Calculated properties

[PBEsol] trigonal magnesium antimonide Mg₃Sb₂ (P3̄m1, trigonal), neutral Mg vacancy defect (7-fold site), 30-atom simulation cell, Mg-rich chemical potentials: formation energy E_f = 1.84 eV